Calculated properties

Calculations on a Zn interstitial in wurtzite GaN (neutral) with DFT-HSE06 yield a 2nd to 3rd shortest Zn–Ga interatomic distance of 2.36 Å, a Zn–Ga stretching force constant for the 2nd to 3rd nearest Ga atoms of 7.9 eV/Å², a distance from Zn to each of its 4th through 5th closest Ga neighbors of 2.58 Å and a bond-stretching force constant k between Zn and its 4th through 5th closest Ga atoms of 3.8 eV/Å².